Computed values

* SnH6S2Cl6 (P213): r2SCAN+rVV10 E_form -0.68 eV/atom
* Ti5H (Cmmm): r²SCAN E_form -0.06 eV/atom
* HoFe4Ge2 (P42/mnm): r²SCAN E_form -0.28 eV/atom
* ZrPt2Cu (Pmmn): r²SCAN E_form -0.90 eV/atom
* BiZrO4 (P-1): HSE06 E_form -2.21 eV/atom
* Ti4Zn3Al (Pmmm): GGA-PBEsol E_form -0.26 eV/atom
* praseodymium indate perovskite: r²SCAN E_form -2.73 eV/atom
* Cu2BeGeSe4 (I-42m): HSE06 E_form -0.48 eV/atom
* Ca3Bi2 (P-3m1): r2SCAN+rVV10 E_form -1.03 eV/atom; vs lab value: formation enthalpy = -448 kJ/mol (La2O3 type (D5_2), 298 K)
* Sc2GeTe4 (C2/m): r²SCAN E_form -0.99 eV/atom
* Sr2IrO3 (Immm): r²SCAN E_form -2.20 eV/atom
* Ni7Si (Fm-3m): r²SCAN E_form -0.20 eV/atom